{"compound": "SiF2I adsorbate on a Ni/Si-terminated NiSi(010) slab (bulk axes b < a < c)", "method": "rev-vdW-DF2", "net QTAIM charge on the adsorbate [e]": -0.33, "ΔΦ (after minus before adsorption) at one adsorbate per 1.16 nm² [eV]": 0.07, "top harmonic vibrational frequency of the adsorbed species [cm⁻¹]": 871}
{"compound": "alpha-Al2O3", "space_group": "R-3c", "system": "substitutional carbon impurity at the aluminum site, +3 charge state, C1 symmetry, close to C3", "method": "PBEsol at r2SCAN's lattice", "⟨d(C–O)⟩ over 3 O neighbors of the defect C [Å]": 1.301}
{"compound": "amorphous InGaZnO4 (cooled at 3 K/ps)", "system": "O atom (neighbours Ga at 1.83 Å (which has 4 O), Zn at 1.93 Å (5 O), In at 2.05 Å (5 O)), defect-free, quenched sample 3, 1 eV broadening, energy scale calibrated to ZnO's measured peak", "method": "r2SCAN with a full core hole", "remark": "not checked against measurements; a learned potential made the glass", "O K-edge absorption cross section at the 1st of 3 peaks [Mb]": 1.26, "σ_abs at O K-edge peak 2 of 3 [Mb]": 0.41, "oxygen K-edge X-ray absorption cross section at peak 3 of 3 [Mb]": 0.37}
{"compound": "Si(100)-(2×1), with one F on each dimer atom", "system": "etch step (*Ge)2(*SiF)SiF + HF(g) → (*Ge)(*SiF)SiF2 + *GeH (HF breaking the Si-Ge back bond; Ge in place of two of the site's Si neighbours), 1.18 nm² cell", "method": "transition-state theory on HSE06-D3(BJ)//r2SCAN+rVV10", "remark": "r2SCAN+rVV10 missed its lab check on barriers", "log10 reaction rate (s⁻¹ per free site, from gas, 1 Torr, 25 °C)": -17.8, "log10 reaction rate (s⁻¹ per free site, from gas, 1 Torr, 250 °C)": -9.0, "log10 reaction rate (s⁻¹ per free site, from gas, 1 Torr, 600 °C)": -4.2, "decadic logarithm of the barrier-crossing rate constant in s⁻¹ from the adsorbed state at 25 °C": -13.1, "decadic logarithm of the barrier-crossing rate constant in s⁻¹ from the adsorbed state at 250 °C": -2.4, "decadic logarithm of the barrier-crossing rate constant in s⁻¹ from the adsorbed state at 600 °C": 3.3}
{"compound": "a shorted capacitor of polar (Pca21) Hf0.5Zr0.5O2 (001) between O-ended IrO2(100) electrodes", "system": "8 cation planes thick, ordered alloy, rutile IrO2 strained to fit the film, abrupt single-domain model, polarization counted from cubic fluorite, polarized from bottom to top, with one O vacancy in the outermost layer at the top interface, one per 79 Å², neutral cell, planes counted from the interface that the polarization points away from", "method": "r2SCAN+rVV10", "remark": "not checked against measurements; the film became distorted at an interface", "out-of-plane polar cation–anion displacement δ_z in cation plane 2 [Å]": 0.08, "out-of-plane polar cation–anion displacement δ_z in cation plane 3 [Å]": 0.17, "out-of-plane polar cation–anion displacement δ_z in cation plane 4 [Å]": 0.17, "out-of-plane polar cation–anion displacement δ_z in cation plane 5 [Å]": 0.17, "out-of-plane polar cation–anion displacement δ_z in cation plane 6 [Å]": 0.17, "out-of-plane polar cation–anion displacement δ_z in cation plane 7 [Å]": 0.16}
{"compound": "amorphous oxide with a metal composition of In:Ga:Zn = 1:3:2", "system": "O atom (bonded to 2 Ga and 2 Zn at 1.87 to 2.08 Å), pristine, quenched model 3", "method": "r2SCAN with semicore states", "remark": "such values missed their lab check; a learned potential made the glass; the sign means little, as η is near 1", "C_Q(¹⁷O) [MHz]": 2.31}
{"compound": "NiAl", "space_group": "Pm-3m", "system": "substitutional copper impurity at the nickel site", "method": "PBEsol + defect scattering theory", "remark": "not checked against measurements", "residual resistivity per atomic percent in the dilute limit [μΩ cm per at.%]": 0.689}
{"compound": "Ru", "space_group": "Fm-3m", "system": "Zn on Ru's site at the coherent twin boundary on (111)", "method": "r2SCAN", "remark": "this method missed its lab check; the reference site may not be converged", "change in fault energy per 1% of sites, estimated for a dilute random solid solution [mJ/m²]": 6.3}
{"compound": "single Ru atom adsorbed on clean TiN(111) with Ti as the outermost layer", "method": "r2SCAN+rVV10", "remark": "this method missed its lab check on metal adatoms; the slab's magnetism may be an artefact", "ΔE_ads from the free atom (negative = exothermic) [eV]": -6.332}
{"compound": "otherwise clean Ge(001)-2×1", "system": "reaction SiH2* → SiH* + H* (decomposition of an adsorbed fragment; the group's H moves to a surface Ge atom that is two bonds from its site) bridging the two atoms of one dimer (Ge and Ge), 2.56 nm² cell", "method": "r2SCAN+rVV10", "remark": "not checked against measurements", "reaction energy [eV]": 0.31}
{"compound": "SmScO3 perovskite", "system": "Pnma structure fully optimized at 0 GPa, pseudocubic axes chosen so that a ≤ b ≤ c", "method": "r2SCAN+rVV10", "remark": "not checked against measurements; from finite fields, so perhaps 2-3% low", "ε_∞ along a": 4.33, "ε_∞ (E ∥ b)": 4.56, "high-frequency dielectric constant along c": 4.56}
{"compound": "fcc Rh Σ9 (221)[1-10] symmetrical tilt grain boundary containing N", "system": "solute concentration per unit boundary area: 1.15 nm⁻²", "method": "RPBE", "remark": "the same calculation in r2SCAN missed its lab check", "minimum segregation energy over all sites, relative to the most stable bulk Rh site (negative if bound) [eV]": -0.95}
{"compound": "LaNiGa2", "space_group": "Cmmm", "system": "r²SCAN meta-GGA geometry, axes labelled b, c, a from longest to shortest", "method": "r2SCAN + Boltzmann transport with a constant mean free path", "remark": "this method missed its lab check; the bands' parts of the mean Hall coefficient nearly cancel, so unequal scattering could change even its sign; so anisotropic that a polycrystal's value can lie far from the mean", "n_H(295 K) from the magnitude of the mean Hall coefficient [×10²² cm⁻³]": 6.86, "μ_H/λ at 295 K (mean free path λ in nm) [cm²/Vs]": 0.645}
{"compound": "gas-phase reaction YCl3(thf) → YCl3 + THF", "system": "thf: tetrahydrofuran", "method": "a collision-limit estimate on r2SCAN-D4//PBE0-D3(BJ)", "remark": "not checked against measurements", "maximum possible log10 k∞ at 200 °C, k∞ in s⁻¹": 1.2, "maximum possible log10 k∞ at 300 °C, k∞ in s⁻¹": 4.1, "maximum possible log10 k∞ at 400 °C, k∞ in s⁻¹": 6.1}
{"compound": "beta-Si3N4", "space_group": "P63/m", "system": "substitutional phosphorus impurity at the silicon site, charge 0, spin 1/2, about C1 symmetry, nucleus: Si with 4 N at 1.72 to 1.74 Å, 3.15 Å from the atom with the most spin", "method": "PBEsol on HSE06 geometries", "remark": "this charge is never the stable one; the isotropic part lacks core polarization", "Fermi-contact hyperfine coupling a for silicon-29 [MHz]": -137, "A_dip(²⁹Si) (A∥ = A_iso + 2A_dip) [MHz]": -7.76}
{"compound": "single Cl-for-Si substitution in the terminating Si plane of IrSi(011)", "system": "chlorine atom shifts off its nominal site on relaxing, crystal axes b < a < c", "method": "BEEF-vdW on rescaled rev-vdW-DF2 geometries", "remark": "the same calculation in rev-vdW-DF2 missed its lab check on pure metals", "substitutional formation energy E_f (μ_Cl from gaseous HCl minus 1/2 H2, μ_Si from bulk solid Si) [eV]": 1.25}
{"compound": "reaction Me-amd* → CH3NC(CH2)NCH3* + H* on Si-terminated NiSi2(111)", "system": "Me-amd: N,N'-dimethylacetamidinate", "method": "harmonic transition-state theory on RPBE//rev-vdW-DF2", "decadic logarithm of the forward rate coefficient in s⁻¹ at 200 °C": 2.1, "decadic logarithm of the forward rate coefficient in s⁻¹ at 300 °C": 3.9, "decadic logarithm of the forward rate coefficient in s⁻¹ at 400 °C": 5.2, "log10 of the reverse rate constant in s⁻¹ at 300 °C, per site at unit coverages": 7.2}
{"compound": "an isolated pair of neutral Te and Ir atoms", "system": "lowest electronic state found, head-on collision, by centre-of-mass energy", "method": "scalar-relativistic Hartree-Fock", "remark": "not checked against measurements; lacks spin-orbit coupling, which matters here", "distance of closest approach r_0 at E = 1 eV [Å]": 2.062, "distance of closest approach r_0 at E = 3 eV [Å]": 1.964, "distance of closest approach r_0 at E = 10 eV [Å]": 1.773, "distance of closest approach r_0 at E = 30 eV [Å]": 1.551, "distance of closest approach r_0 at E = 100 eV [Å]": 1.275}
{"compound": "indium cluster (n = 2) on a bare AlN(10-10) substrate", "system": "not reacted with the substrate", "method": "HSE06+D3(BJ)//r2SCAN+rVV10", "remark": "the same calculation in r2SCAN+rVV10 missed its lab check", "energy of the heaped or upright form less the flat-lying form [eV]": 0.93}
{"compound": "the reaction MoO2F2(g) + 3/2 HCHO(g) → Mo(s) + 3/2 CO2(g) + 1/2 H2O(g) + 2 HF(g)", "method": "ωB97M-V with measured sublimation enthalpies", "remark": "this method missed its lab check", "ΔH_298K for the reaction [eV]": -1.75}
{"compound": "InGaZnO4:Nb (R3m, 11.1% substitution on the Zn site, [Nb] = 1.4×10²¹ cm⁻³)", "system": "gallium and zinc occupying different crystal layers, neutral dopant superlattice, r2SCAN cell parameters of the undoped host, SOC excluded", "method": "r2SCAN", "remark": "not checked against measurements", "Nb-projected weight of the conduction-band edge [%]": 0.6, "exchange splitting of the conduction band minimum (minority minus majority spin) [eV]": 0.026}
{"compound": "amorphous oxide with a metal composition of In:Ga:Zn = 5:1:6", "system": "Zn atom (bonded to 4 O; 2.91 Å from the defect) at interstitial H (charge -1; as H on metal; nearest metals In at 1.9 Å, In at 2.0 Å, In at 2.2 Å, Zn at 2.9 Å and In at 3.5 Å)", "method": "r2SCAN", "remark": "not checked against measurements; a learned potential made the glass; usually not the lowest form at this charge; includes a lasting rearrangement of the glass; without the cell's charged background, about 0.2 eV higher per unit of positive charge; with the core hole its sign may differ", "Zn 1s binding energy shift in the initial-state approximation, relative to the Zn mean in the pristine film [eV]": -0.38, "change in the atom's initial-state Zn 1s binding energy on introducing the defect [eV]": 0.15}
{"compound": "aqueous cleavage of the Si-O bond of Si(CH(CH3)2)(OH)2-OSiH3 (a cluster model of a low-k film or a silane's monolayer) by water (helped by H3PO4)", "system": "3 additional explicit H₂O, etchant at 1 mol L⁻¹, associative reaction path", "method": "ωB97M-V/SMD//B3LYP-D4", "remark": "this method missed its lab check", "ΔG‡ component at 25 °C from the electronic energy in vacuum [kJ mol⁻¹]": 34.8, "solvation contribution to the Gibbs free energy of activation (implicit solvent, 25 °C) [kJ mol⁻¹]": -8.2, "ΔZPE term of the free-energy barrier ΔG‡ at 25 °C [kJ mol⁻¹]": 9.7, "thermal enthalpy term ΔH‡_therm of the Gibbs energy of activation at 25 °C [kJ mol⁻¹]": -6.0, "−TΔ‡S (25 °C) [kJ mol⁻¹]": 70.0}
{"compound": "Ag", "space_group": "Fm-3m", "system": "jump of one solute Pt atom into a neighboring Ag vacancy, 2.9 Å jump with fractional vector 0, 0.5, 0.5", "method": "LAK + a wind-force scattering model", "remark": "the same calculation in r2SCAN missed its lab check", "K (= Z*_w·ρ, j ∥ jump direction, negative along the electron flow) [uOhm cm]": -243}
{"compound": "Ti", "space_group": "P63/mmc", "system": "vacancy-mediated migration of cobalt, Ti-site substitutional–vacancy pair, vacancy also on the Ti site", "method": "r2SCAN", "remark": "not checked against measurements", "binding energy of the solute–vacancy pair (positive values mean binding) [eV]": 0.27}
{"compound": "Li2AgSn", "space_group": "F-43m", "system": "r2SCAN structure", "method": "r2SCAN + Boltzmann transport with a constant relaxation time", "remark": "this method missed its lab check on Hall coefficients for a constant mean free path", "ordinary Hall coefficient R_0 in the weak-field limit at 295 K (negative for electron-like carriers) [×10⁻¹⁰ m³/C]": 2.14}
{"compound": "SiO2(101) (α-cristobalite, OSiMe3: 2.4 nm⁻², OH: 2.4 nm⁻²)", "system": "F atom (bonded to Hf; one of 4 alike) of intact adsorbed HfF4, areal coverage of 0.61 per square nanometer", "method": "r2SCAN on r2SCAN+rVV10 geometries", "remark": "one of several forms of this termination", "ground-state Bader charge of F [e]": -0.70, "Bader charge on F in the core-hole state, including the charge of the hole [e]": 0.03, "ΔN_Bader of the adsorbate (core-hole state minus ground state, overestimates charge transfer)": 0.11, "initial-state F 1s CLS range over like atoms (max − min) [eV]": 0.33}
{"compound": "amorphous In-Ga oxide (In:Ga = 3:1)", "system": "O atom (bonded to 3 In and 1 Ga at 1.86 to 2.55 Å), defect-free, quenched sample 1", "method": "r2SCAN", "remark": "such values missed their lab check; a learned potential made the glass", "C_Q(¹⁷O) [MHz]": 3.45, "electric field gradient asymmetry parameter": 0.62}
{"compound": "isolated system of one neutral scandium atom and one neutral thallium atom", "system": "lowest electronic state found, relative to the separated-atom limit", "method": "scalar-relativistic CCSD(T)", "remark": "not checked against measurements; lacks spin-orbit coupling, which matters here", "interatomic potential at 1.8 Å [eV]": 9.096, "interatomic potential at 2.2 Å [eV]": 1.429, "interatomic potential at 2.4 Å [eV]": 0.123, "interatomic potential at 2.6 Å [eV]": -0.460}
{"compound": "NbN", "space_group": "P-6m2", "system": "vacancy-mediated migration of cobalt, Nb-site substitutional–vacancy pair, vacancy also on the Nb site", "method": "PBEsol on r2SCAN geometries", "remark": "not checked against measurements; activation energies built on it missed their lab check", "in-plane migration barrier, (001) plane [eV]": 2.98, "upper limit on the migration energy for diffusion in all three dimensions [eV]": 3.80, "highest saddle-point energy for solute jumps, relative to the most stable solute–vacancy pair [eV]": 1.89}
{"compound": "aqueous cleavage of the In-O bond of In(OH)2(H2O)-OZn(OH)(H2O)2 (a cluster model of an oxide of In, Ga, Zn or Sn, such as IGZO or ITO) by HF with H3O⁺", "system": "explicit solvation by 3 extra waters, 1 molar etchant in preassociated form, bond from metal to entering group formed first", "method": "r2SCAN-D4/SMD//B3LYP-D4", "remark": "this method missed its lab check; includes the metal's uptake of water; the metal may hold too few waters; forms with a further bridge, which can be much lower, were left out", "Gibbs free energy of association of the separated reactants into the reactant complex at 25 °C [kJ mol⁻¹]": -106.1, "G(TS1) − G(separated reactants) for In–F formation at 25 °C [kJ mol⁻¹]": -75.4, "ΔG(INT1) at 25 °C relative to separated reactants (scissile bond intact, incoming non-water ligand coordinated to the metal) [kJ mol⁻¹]": -110.8, "Gibbs energy ΔG at 25 °C of transition state 2 (2 hydrogen transfers) referenced to infinitely separated reactants [kJ mol⁻¹]": -79.1, "Gibbs energy of the 2nd intermediate with respect to the infinitely separated reactants at 25 °C (bond retained, new group other than water coordinated to the metal) [kJ mol⁻¹]": -71.0, "ΔG(separated reactants → product complex) at 25 °C [kJ mol⁻¹]": -86.6}
{"compound": "bare W(100)", "system": "one impact of a neutral 15 eV He atom, incident along the normal, on a line that passes 1.16 Å from W at the top and 1.63 Å from W at the top, slab at 0 K, depths below the host's highest atom, negative above it", "method": "r2SCAN molecular dynamics", "remark": "one trajectory, not a mean", "increase in potential energy at t = 58.7 fs [eV]": 2.28, "increase in potential energy at t = 103.3 fs [eV]": 3.04, "increase in potential energy at t = 145.3 fs [eV]": 2.98}